Simulation summary

1. reaction Ru(Me-amd)2(CO)2* + O* → Ru(Me-amd)2(CO)* + CO2* on Ru(0001) precovered with 5.0 O per nm², 1.59 nm² cell, Me-amd: N,N'-dimethylacetamidinate: rev-vdW-DF2 (remark: the barrier may be far too high, as the path may not begin at the reactant's lowest pose; a lower path, on which other bonds change too, may exist; the barrier may be too low, as DFT didn't follow the whole path; DFT didn't follow the whole path) Ru-C bond length in the transition state (breaking bond) 2.08 angstrom, TS C···O distance (bond formation) 1.77 angstrom, transition-state imaginary-mode wavenumber with immobile slab atoms, sign dropped 472 cm^-1, net atomic Bader charges summed over the adsorbate in the transition state -1.13 e, zero-point vibrational energy correction to the forward reaction barrier -0.08 eV